Crystal & Method & Remark & Energy change on moving the defect from bulk NiSi$_{2}$ to the boundary (negative if energetically favourable) [eV] \\
\hline
diffusion of the pair of substitutional P and a vacancy on Si sites along the Σ11 (113)[1-10] symmetric tilt grain boundary in fluorite NiSi2 & r2SCAN meta-GGA & not checked against measurements & -0.85 \\